DFT results

Tl3CdPu2S6 in C2/m was studied in r2SCAN+rVV10, where its electron density of states mass equals 8.8 m_e, its effective density of conduction states at 300 K equals 6.5e+20 per cm³, its distance to the next conduction band of its spin equals 0.00 eV, its hole mass equals 44 m_e, its hole density of states mass equals 11 m_e and its effective density of valence states at 300 K equals 8.9e+20 per cm³. Rb₂YIO₆ in R3̄m, #166 was studied in r2SCAN, where its electron density of states mass equals 1.0 m_e, its effective density of conduction states at 300 K equals 2.6e+19 per cm³, its distance to the next conduction band equals 1.04 eV, its hole mass equals 6.6 m_e, its hole density of states mass equals 5.6 m_e and its effective density of valence states at 300 K equals 3.3e+20 per cm³.